Computed values

HSE06 ΔSCF on r2SCAN+rVV10 geometries run on pristine MgO (100) facet, surface Mg atom (bonded to 5 O, and to N of the adsorbate; 0.2 Å above the adsorbate-free surface's top heavy atom; one of 3 alike) beside intact adsorbed ZrCp(NMe2)3, adsorbate coverage of 0.71 per nm² (remark: its lab check passed, but had no case like this; a bond of the surface opens) finished: Mg 2p3/2 core-level shift with respect to the substrate line = 0.52 eV